First-principles data

compound; space group; case; theory; remark; electron effective mass [m_e]
Sc2InGaSe6; R3; ε_biax = +1% in the (0001) plane; PBE; doubtful: the gap is so narrow that the bands may be inverted; 0.43